First-principles data

Crystal; Space group; Theory; Result
monoclinic GaSeBr7; Pc; r2SCAN+rVV10; "field gradient Vzz (Ga) -1.11 ×10²¹ V/m²; field gradient's asymmetry (Ga) 0.62; quadrupole coupling size (Ga) 4.60 MHz; highest NQR line (Ga) 2.45 MHz; field gradient Vzz (Se) -18.2 ×10²¹ V/m²; field gradient's asymmetry (Se) 0.26"
hexagonal Mg3Rh3CuZn2; P-62m; r2SCAN; "field gradient Vzz (Cu) 4.54 ×10²¹ V/m²; field gradient's asymmetry (Cu) 0.00; quadrupole coupling size (Cu) 24.2 MHz; highest NQR line (Cu) 12.1 MHz; field gradient Vzz (Zn) 1.70 ×10²¹ V/m²; field gradient's asymmetry (Zn) 0.00"
CsGdTeSe; P63mc; r2SCAN+rVV10; "field gradient Vzz (Cs) -12.7 ×10²¹ V/m²; field gradient's asymmetry (Cs) 0.00; quadrupole coupling size (Cs) 1.05 MHz; highest NQR line (Cs) 0.226 MHz; field gradient Vzz (Gd) 2.76 ×10²¹ V/m²; field gradient's asymmetry (Gd) 0.07"
tetragonal ordered CuTe0.25Se0.25S0.5; I-4; r2SCAN; "field gradient Vzz (Se) 5.02 ×10²¹ V/m²; field gradient's asymmetry (Se) 0.00"